{"formula": "Cd4S3Se", "sg": "P3m1", "case": "(11-20)-oriented surface, thickness t = 4.2 Å", "xc": "AM05", "IP [eV]": 6.11}
{"formula": "ZnMgO2", "sg": "Pmn21", "case": "(100)-oriented surface, thickness t = 5.0 Å", "xc": "PBE+D3", "IP [eV]": 5.76}
{"formula": "AlIn2N3", "sg": "Cmc21", "case": "(100)-oriented surface, thickness t = 10.3 Å", "xc": "PBE", "IP [eV]": 5.15}
{"formula": "Ga2O3 (gallium(III) oxide)", "case": "(100)-oriented slab, approximately 12 Å thick", "xc": "PBEsol+D3(BJ)", "IP [eV]": 7.08}
{"formula": "Sn2S3Se", "sg": "Cm", "case": "nanosheet, layer count 1", "xc": "r2SCAN+D3(BJ)", "remark": "doubtful", "IP [eV]": 6.59}
{"formula": "CdSbS2Cl", "sg": "Pnma", "case": "(001)-oriented surface, thickness t = 6.4 Å", "xc": "MS2", "IP [eV]": 5.84}
{"formula": "In2PAs", "sg": "R3m", "case": "(11-20) surface, 8.5 Å film", "xc": "LDA", "IP [eV]": 5.15}
{"formula": "AlB2N3", "sg": "Cc", "case": "(010)-oriented surface, thickness t = 12.1 Å", "xc": "HSE06@PBE", "IP [eV]": 6.16}